Calculated properties

InGaZnO4 with an amorphous structure, In atom (neighbours O at 2.09, 2.17, 2.25, 2.26 and 2.50 Å; nearest metal Zn at 3.22 Å; 2.15 Å from the defect) with the most spin in its sphere at an O vacancy holding one H (charge 0; as H on metal; the missing O was bonded to 2 In, 1 Ga and 1 Zn; nearest metals In at 1.9 Å, In at 2.1 Å, Zn at 2.2 Å, Ga at 3.3 Å and Ga at 3.4 Å) by LAK on r2SCAN geometries (remark: a learned potential made the glass; it may ionize in a larger cell; this form is never the stable one in HSE06) → s-channel spin population in the atom's projector augmented-wave sphere 0.125 electrons, p component of the local spin magnetization in the PAW sphere 0.083 electrons, on-site d spin population (PAW sphere) 0.002 electrons
bare NiAl(110), N atom (bonded to 2 C and Si, and to Al of the surface) of intact adsorbed SiH3(NEt2), coverage 1.08 per nm² by PBEsol ΔSCF on r2SCAN+rVV10 geometries (remark: its lab check passed, but had no case like this) → BE(N 1s) relative to the Fermi edge with single-line experimental calibration 399.20 eV
Σ97 (5 5 12)[1-10] symmetric tilt grain boundary in bcc Ta by GGA-PBEsol (remark: the same calculation in r2SCAN missed its lab check; may depend on the cell's size) → E_GB 0.951 J/m²
gaseous Zr(OMe), name: methoxozirconium by ωB97M-V//ωB97X-D3(BJ) → Zr 5s contribution to the orbital from which the electron is removed in vertical ionisation 87 %, Zr 4d contribution to the orbital from which the electron is removed in vertical ionisation 8 %, proportion of the orbital vacated on vertical ionisation lying outside the occupied shells of the free atoms 4 %, rms radius of the orbital vacated by ionization without geometry relaxation 2.1 angstrom
polar tetragonal (P4mm) PbZr0.5Ti0.5O3(001) slab between the (001) faces of two short-circuited aluminum electrodes, 17 cation planes thick, ending in PbO, ordered alloy, fcc Al strained to fit the film, abrupt single-domain model, planes counted from the interface that the polarization points away from by r2SCAN+rVV10 (remark: not checked against measurements; an electrode reconstructed) → layer-averaged cation Bader charge (cation layer 7) 1.40 e, layer-averaged cation Bader charge (cation layer 8) 2.46 e, layer-averaged cation Bader charge (cation layer 9) 1.40 e, layer-averaged cation Bader charge (cation layer 10) 2.46 e, layer-averaged cation Bader charge (cation layer 11) 1.40 e, layer-averaged cation Bader charge (cation layer 12) 2.46 e
a single Mo adatom on two layers of pseudomorphic Ta on Mo(110) by RPBE (remark: the same calculation in r2SCAN+rVV10 missed its lab check on metal adatoms; the added element's arrangement is assumed) → atomic adsorption energy with respect to the isolated atom (negative means binding) -4.287 eV
an isolated pair of neutral Rb and Lu atoms, lowest electronic state found, relative to the separate atoms by scalar-relativistic LDA (remark: not checked against measurements) → interaction energy at a separation of 2.4 Å 1.249 eV, interaction energy at a separation of 2.6 Å 0.538 eV, interaction energy at a separation of 2.8 Å 0.144 eV, interaction energy at a separation of 3 Å -0.059 eV, interaction energy at a separation of 3.25 Å -0.213 eV
carborundum (P63mc), substitutional Al on the Si site at the (3,1) single Shockley stacking fault on the (0001) plane, 4H stacking, Zhdanov indices ordered towards the Si face, total charge -1 e by r2SCAN (VASP) (remark: not checked against measurements; uncertain by about 0.005 eV from the potential step across the fault) → segregation energy (on the site nearest the fault plane, negative if bound, from the bulk's hexagonal site, from the side of the polar fault on which the guest's energy is lower) 0.012 eV, segregation energy (on the lowest site near the fault, negative if bound, from the bulk's hexagonal site, from the side of the polar fault on which the guest's energy is lower) -0.064 eV
H_i in a-In-Ga-Zn-O (In:Ga:Zn = 1:3:2), 168-atom cell, configuration 1 by HSE06 + transition-state theory with r2SCAN prefactors (remark: a learned potential made the glass; the activation energy is too high, to judge by measurements) → log₁₀(D / cm² s⁻¹) at 100 °C for E_F = E_CBM, including trapping at q = -1 -19.8, log₁₀(D / cm² s⁻¹) at 200 °C for E_F = E_CBM, including trapping at q = -1 -15.8, log₁₀(D / cm² s⁻¹) at 300 °C for E_F = E_CBM, including trapping at q = -1 -13.2, log₁₀(D / cm² s⁻¹) at 400 °C for E_F = E_CBM, including trapping at q = -1 -11.4
gas-phase reaction TiCl(OMe)3 → Ti(OMe)3 + Cl by PBE0-D3(BJ) → bond dissociation enthalpy, ΔH_298 415.8 kJ mol⁻¹, reaction entropy at 298 K and 1 bar 173 J/(mol K)
180° domain wall parallel to (10-10) in Al0.667Mg0.222Ta0.111N (wurtzite, P6_3mc), zigzag inversion domain boundary (IDB*), single random configuration of 216 sites by r2SCAN+rVV10 (remark: not checked against measurements; the walls aren't all flat) → domain wall energy 206 mJ/m², mean E_b for domain wall motion by one step, wall kept flat 317 mJ/m²
O_i in a-In-Ga-Zn-O (In:Ga:Zn = 1:3:6), at a site where it rests at charge 0 as a peroxide ion, with O bonded to Ga at 2.25 Å, In at 2.27 Å, and O bonded to Ga at 1.92 Å, Zn at 2.03 Å, Zn at 2.27 Å by r²SCAN (remark: a learned potential made the glass; not checked against measurements, and a related check on crystals missed; a single hole may be bound too weakly; one site in one model) → transition level ε(−/0) measured down from the CBM 0.68 eV, transition level ε(2−/−) measured down from the CBM 0.70 eV, transition level ε(−/0) measured from the VBM 0.77 eV, transition level ε(2−/−) measured from the VBM 0.75 eV
aluminium nitride, point defect S_N by DD-RSH-CAM (remark: this charge state isn't settled) → shortest S–Al bond length, q = -1 2.21 angstrom, off-centre displacement of the S atom at charge -1 0.13 angstrom
bare Co(0001) surface relative to amorphous SiO2 with 4.1 OH nm⁻², initial uptake of tricarbonyl(trimethylenemethane)ruthenium after the inhibitor ethanol (100 Pa; a layer with a one-molecule gap in each cell wherever it stays), partial pressure of the precursor: 10 Pa by transition-state theory on r2SCAN+rVV10 (no better than guessing on published processes) (remark: this method missed its lab check on sticking probabilities; first steps on ideal surfaces, not a film's selectivity; one patch of a glass that a learned potential made; the limits are for a further step that takes 1 s or no time; the reference surface relaxed to a lower form; the slab has a lower form; this approach missed its lab check on selectivity; uptake on Co(0001) is rough) → lower limit of log10 of the uptake-rate ratio Co(0001)/SiO2 at 250 °C -3.7, lower limit of log10 of the uptake-rate ratio Co(0001)/SiO2 at 350 °C -3.1, upper limit of the common logarithm of the uptake rate on Co(0001) divided by that on SiO2, 250 °C -2.2, upper limit of the common logarithm of the uptake rate on Co(0001) divided by that on SiO2, 350 °C 0.1
an isolated pair of neutral F and Rb atoms, lowest electronic state found by scalar-relativistic r2SCAN → energy of the highest occupied orbital at an internuclear distance of 0.15 Å -4.28 eV, energy of the highest occupied orbital at an internuclear distance of 0.2 Å -4.19 eV, energy of the highest occupied orbital at an internuclear distance of 0.25 Å -4.26 eV, energy of the highest occupied orbital at an internuclear distance of 0.3 Å -3.66 eV, energy of the highest occupied orbital at an internuclear distance of 0.35 Å -4.26 eV, energy of the highest occupied orbital at an internuclear distance of 0.4 Å -4.48 eV
polar orthorhombic HfO2 (space group 29) with cation-site Ca at 6.25% and compensating O vacancies on 3.12% of the O sublattice, (001) layer strained biaxially by 0%, random alloy modelled by a single Hf30Ca2O62 SQS, no domain walls, long axis as 1 and polarization direction as 3, fluorite taken as the nonpolar reference by r2SCAN+rVV10 (remark: not checked against measurements) → stiffness tensor element c11 373 GPa, stiffness tensor element c22 379 GPa, stiffness tensor element c33 384 GPa, stiffness tensor element c23 128 GPa, stiffness tensor element c13 118 GPa, stiffness tensor element c12 148 GPa
amorphous SiO2 with 4.1 OH per nm², reaction [C5H13O2Si]* + Ru(tmm)(CO)3 → [C5H13O2Si]Ru(tmm)(CO)2* + CO (Ru(tmm)(CO)3 = tricarbonyl(trimethylenemethane)ruthenium) at a full inhibitor layer of trimethoxy(propyl)silane (bound by Si(nPr)(OMe)3 + H* → SiC5H13O2* + CH4O; 2.8 per nm²), 1.45 nm² cell, gas at 10 Pa by transition-state theory on r2SCAN+rVV10 (remark: not checked against measurements; one patch of a glass that a learned potential made; the separated products may be too high; the slab has a lower form; with estimated vibrations) → E_a,des of the gaseous product at 250 °C (Arrhenius) 0.22 eV, base-10 logarithm of the Arrhenius A factor for release of the gaseous product from the surface, in s⁻¹, at 250 °C 13.4, log10 of the first-order rate constant for desorption of the gaseous product in s⁻¹ at 250 °C 11.3
Ge (Fd-3m), Cu on Ge's site at the 30° Shockley partial, Burgers vector 1/6⟨112⟩, line along ⟨110⟩, glide plane (111), core structure: glide set, with its core atoms paired along the line, one defect per 16.1 Å of line by dielectric-dependent r2SCAN hybrid on r2SCAN geometries (remark: the same calculation in r2SCAN missed its lab check in Si; an electronic state is unsure) → E_b to the dislocation (E_b > 0 attractive), E_F at midgap, q_core = -1, q_bulk = -2 1.10 eV
the gas-phase dissociation SiEtF2 → SiF2 + C2H5 by PBE0-D3(BJ)//ωB97X-D3(BJ) (remark: not checked against measurements) → bond strength (BDE, 0 K) 1.74 eV
clean (111)-oriented platinum surface, one impact of a neutral 4 eV Xe atom, impact at 45° to the surface normal on a slab at 0 K, incoming line at perpendicular distances of 1.08 and 1.87 Å from two uppermost Pt atoms, depth positive below the highest host atom and negative above by r2SCAN molecular dynamics (remark: one trajectory, not a mean) → depth of the projectile at t = 1.3 fs -4.24 angstrom, depth of the projectile at t = 27.2 fs -3.79 angstrom, depth of the projectile at t = 53.6 fs -3.33 angstrom, depth of the projectile at t = 80.1 fs -2.86 angstrom, depth of the projectile at t = 107.4 fs -2.42 angstrom, depth of the projectile at t = 137.1 fs -2.07 angstrom
C at the Σ3 (112)[1-10] symmetric tilt grain boundary in fcc Cu, one solute atom per 0.63 nm² by GGA-PBEsol (remark: the same calculation in r2SCAN missed its lab check) → segregation energy from interstitial solution in bulk copper to the energetically most favourable site (negative if bound) -0.61 eV
tetragonal (P42/nmc) Hf0.5Zr0.5O2 with Al on 12.5% of the cation sites and W on 6.25% of the cation sites, stress-free, one quasi-random Hf13Zr13Al4W2O64 cell by LDA (remark: the same calculation in r2SCAN+rVV10 missed its lab check; the tetragonal cell is distorted, and is tetragonal only on average) → ε_r^S (static, mean) 29.6, ε_min^S (static, smallest principal value) 19.9, intermediate principal static κ at fixed strain 29.6, largest principal static dielectric constant at fixed strain 39.3
surface step RuO3(OH)* + H* → RuO3* + H2O* on the (10-15) face of ruthenium by harmonic transition-state theory on r2SCAN+rVV10//rev-vdW-DF2 (remark: the same calculation in rev-vdW-DF2 missed its lab check on barriers; the saddle is only one stage's, and another may be higher; DFT didn't follow the whole path) → log10(k_f/s⁻¹) at 200 °C, per site at unit coverages 0.3, log10(k_f/s⁻¹) at 300 °C, per site at unit coverages 2.6, log10(k_f/s⁻¹) at 400 °C, per site at unit coverages 4.2, log10 of the backward rate constant in site⁻¹ s⁻¹ at 300 °C and unit coverages 4.2
m-hafnium(IV) oxide, point defect La_Hf, charge 0, spin 1/2, about C1 symmetry, nucleus: Hf with 7 O at 2.03 to 2.22 Å, 3.12 Å from the atom with the most spin by PBEsol on HSE06 geometries → Voronoi spin population of the atom -0.003 electrons